First-principles data

* Lu10LiNa4CsO18 [C2/m]: r2SCAN theoretical density 7.31 g/cm³, energy relative to competing phases 43 meV/atom, cohesive energy (E_coh) 6.22 eV per atom